Calculated properties

Task: estimate the DFT-r2SCAN result for the (001) surface plane of monoclinic Lu₅Ir₂ intermetallic (C2/c) (3.5 Å thin film).
Answer: surface energy 1.3 J/m²